Calculated properties

Hf2Ru2AsP (space group P-6), (0001) biaxial strain, ε = -1% | DFT (LDA) | mean density of states in a window of roughly ±0.4 eV centred on EF: 0.444 states/eV per atom | strain-induced change in total energy: 3.618 meV per atom | mean in-plane stress (negative in compression): -3.858 GPa
CoNi4Si10 (space group C2/m) | DFT (LDA) | mean density of states in a window of roughly ±0.4 eV centred on EF: 0.238 states/eV per atom
Hf3Ni4 (space group R-3) | DFT (LDA) | mean density of states in a window of roughly ±0.4 eV centred on EF: 0.683 states/eV per atom
GaAlBP3 (space group P6_3mc) | DFT (LDA) | mean density of states in a window of roughly ±0.4 eV centred on EF: 0.343 states/eV per atom
Zr6CN5 (space group C2/m), (010) biaxial strain, ε = +0.5% | DFT-PBE | mean density of states in a window of roughly ±0.4 eV centred on EF: 0.301 states/eV per atom | strain-induced change in total energy: 1.082 meV per atom | mean in-plane stress (negative in compression): 2.845 GPa
FeNi2O4 (space group Fd-3m) | r²SCAN+rVV10 (remark: doubtful) | mean density of states in a window of roughly ±0.4 eV centred on EF: 0.767 states/eV per atom
ordered PbGe2.5Si2.5 (space group P3m1), (0001) biaxial strain, ε = -1.6% | DFT-r2SCAN | mean density of states in a window of roughly ±0.4 eV centred on EF: 0.107 states/eV per atom | strain-induced change in total energy: 6.024 meV per atom | mean in-plane stress (negative in compression): -2.390 GPa
CoPd3Si8 (space group R-3m) | DFT (LDA) | mean density of states in a window of roughly ±0.4 eV centred on EF: 0.276 states/eV per atom
ZrCo6Si6 (space group P6/mmm) | DFT-PBEsol | mean density of states in a window of roughly ±0.4 eV centred on EF: 0.650 states/eV per atom
TaMo3S8 (space group P-6m2) | optB88-vdW | mean density of states in a window of roughly ±0.4 eV centred on EF: 0.174 states/eV per atom
Ti8CN3 (space group P2/m), under uniaxial strain of +4.5% in the [010] direction | DFT-r2SCAN | mean density of states in a window of roughly ±0.4 eV centred on EF: 0.539 states/eV per atom | strain-induced change in total energy: 27.97 meV per atom | uniaxial tensile stress (negative in compression): 15.47 GPa
Nb3VSe4Te4 (space group P3m1), +3% biaxial strain in the (10-10) plane | PBE+D3(BJ) (remark: doubtful) | mean density of states in a window of roughly ±0.4 eV centred on EF: 0.721 states/eV per atom | spin polarisation in the vicinity of the Fermi level: -3.27 %
WMoP2I2 (space group Pmc2_1), P = 1 GPa | r²SCAN+rVV10 | mean density of states in a window of roughly ±0.4 eV centred on EF: 0.548 states/eV per atom
Pd3Ni4Ge4Si (space group I4mm), under biaxial strain of +2% in the (001) plane, other dimensions fixed | AM05 | mean density of states in a window of roughly ±0.4 eV centred on EF: 0.448 states/eV per atom
NbRh6Ge6 (space group P6/mmm) | DFT (LDA) | mean density of states in a window of roughly ±0.4 eV centred on EF: 0.478 states/eV per atom
NbW3S8 (space group Pmm2), (010) biaxial strain, ε = -0.5% | GFN1-xTB (tight binding) | mean density of states in a window of roughly ±0.4 eV centred on EF: 0.307 states/eV per atom | strain-induced change in total energy: 0.452 meV per atom | mean in-plane stress (negative in compression): -1.047 GPa
TaNb5P6 (space group Imm2), (010) biaxial strain, ε = -1.2% | optB88-vdW | mean density of states in a window of roughly ±0.4 eV centred on EF: 0.252 states/eV per atom
Si2CGe (space group P3m1) | DFT-PBEsol | mean density of states in a window of roughly ±0.4 eV centred on EF: 0.229 states/eV per atom
Pt3Pd4NiSi8 (space group Pm), under uniaxial strain of +1.5% in the [100] direction | WC | mean density of states in a window of roughly ±0.4 eV centred on EF: 0.255 states/eV per atom
Co2NiSi6 (space group Cmmm) | DFT-PBE | mean density of states in a window of roughly ±0.4 eV centred on EF: 0.268 states/eV per atom | configurational energy (I4/mmm ordering taken as zero): -2.951 meV per atom
inverse spinel iron(II,III) oxide | DFT-PBE (remark: not the ground state; doubtful) | mean density of states in a window of roughly ±0.4 eV centred on EF: 0.968 states/eV per atom | spin polarisation in the vicinity of the Fermi level: -31.25 %
Mn5Si3 (space group P63/mcm), +2% uniaxial strain along [11-20], other dimensions held | DFT-PBEsol | mean density of states in a window of roughly ±0.4 eV centred on EF: 1.202 states/eV per atom | uniaxial tensile stress (negative in compression): 8.701 GPa
Pb3Ge13 (space group P3m1), +1.5% [1-100]/[0001] shear strain | DFT-PBE | mean density of states in a window of roughly ±0.4 eV centred on EF: 0.182 states/eV per atom | strain-induced change in total energy: 0.433 meV per atom | τ_shear: 0.338 GPa
ordered PdSi0.25Ge0.75 (space group P2_1/m), P = 3 GPa | DFT-PBEsol | mean density of states in a window of roughly ±0.4 eV centred on EF: 0.271 states/eV per atom
NbFe6Ge6 (space group P6/mmm), treated as non-magnetic | r²SCAN+rVV10 (remark: doubtful) | mean density of states in a window of roughly ±0.4 eV centred on EF: 1.394 states/eV per atom
Hf2TaNbC4 (space group I4/mmm) | MS2 | mean density of states in a window of roughly ±0.4 eV centred on EF: 0.274 states/eV per atom
MgNiCr4O8 (space group F-43m), (111) biaxial strain, ε = +3.6% | rSCAN (remark: doubtful) | mean density of states in a window of roughly ±0.4 eV centred on EF: 0.343 states/eV per atom | spin polarisation in the vicinity of the Fermi level: 3.34 %
TaWSe4 (space group P-3m1), under uniaxial strain of -1.6% in the [1-100] direction | DFT (LDA) | mean density of states in a window of roughly ±0.4 eV centred on EF: 0.343 states/eV per atom
Sn2Si4C3Ge3 (space group P3m1) | r²SCAN+rVV10 | mean density of states in a window of roughly ±0.4 eV centred on EF: 0.163 states/eV per atom
MoC2 (space group P6_3/mmc) | vdW-DF | mean density of states in a window of roughly ±0.4 eV centred on EF: 0.233 states/eV per atom
W6MoN7 (space group P-6m2), (11-20) biaxial strain, ε = +2% | DFT-r2SCAN | mean density of states in a window of roughly ±0.4 eV centred on EF: 0.525 states/eV per atom | strain-induced change in total energy: 19.09 meV per atom | mean in-plane stress (negative in compression): 14.62 GPa
NbW2MoSe8 (space group P3m1) | DFT-r2SCAN | mean density of states in a window of roughly ±0.4 eV centred on EF: 0.205 states/eV per atom